formula	case	functional	reverse activation barrier from the separately adsorbed products [eV]
HCOOH(ads) → COOH(ads) + H(ads) on Me-amd-precovered (3.1 nm⁻²) Ru(0001)	1.59 nm² cell, Me-amd: N,N'-dimethylacetamidinate	RPBE//rev-vdW-DF2	1.17